First-principles data

We ran r2SCAN on BaAu2ZnIn [I-4m2] and found that its EFG tensor eigenvalue Vzz for Au is 13.6 ×10²¹ V/m² and its ηQ(Au) is 0.72.